First-principles data

* sodium lanthanum ruthenium oxide NaLaRu$_{2}$O$_{6}$ (space group P4/mmm): DFT (PBEsol) calculated energy band gap 0.0 eV
* lanthanum manganese iron silicide La$_{4}$Mn$_{3}$FeSi$_{4}$ (space group Pmm2), -3% biaxial strain in the (001) plane: WC calculated energy band gap 0.0 eV